Computed values

vdW-DF-cx gives SnWSe₄ (P2/m) a density of states within about 0.2 eV of the Fermi level of 0.379 states/eV per atom. r²SCAN-L predicts that Pt₂Cu₃Al₅ (P4/mmm) ([110] axis strained uniaxially by +3.6%) has a density of states within about 0.2 eV of the Fermi level of 0.276 states/eV per atom. r²SCAN+D3(BJ) gives CuBi (Pmma) a density of states within about 0.2 eV of the Fermi level of 0.306 states/eV per atom. MS1 gives Hf₂Pt₃Cu₃ (Pmmm) (under an applied pressure of 6 GPa) a density of states within about 0.2 eV of the Fermi level of 0.669 states/eV per atom. r2SCAN meta-GGA predicts that Sc₂AsSb (R3̄m) (under biaxial strain of -0.75% in the (101̄0) plane) has a density of states within about 0.2 eV of the Fermi level of 0.150 states/eV per atom, a mean Fermi velocity of 6.741 10⁵ m/s, an energy relative to the unstrained cell of 1.359 meV/atom and a mean in-plane stress, positive in tension of -1.151 GPa. N12 gives ZnGaSnBi3 (Imm2) a density of states within about 0.2 eV of the Fermi level of 0.158 states/eV per atom. MS-B86bl gives Y₃AuZn₂Al₃ (P6̄2m) (using the Y₃NiZn₂Al₃ cell parameters) a density of states within about 0.2 eV of the Fermi level of 0.447 states/eV per atom. r²SCAN-L predicts that In₅SbAs₄ (I4/mmm) (under an applied pressure of 2 GPa) has a density of states within about 0.2 eV of the Fermi level of 0.524 states/eV per atom.